Calculated properties

Within GGA-PBEsol, orthorhombic Mo3Mn3Ir3Si2Ge (space group Imm2) is found to have a MoMnIrSi–MoMnIrGe mixing energy (F-43m endmembers as reference) of 0.607 meV/atom, a Poisson's ratio (Hill) of 0.317, a v_L (polycrystal) of 5.790 km/s, a transverse acoustic velocity v_T in polycrystalline form of 2.996 km/s and a Θ_D (elastic) of 421.8 K.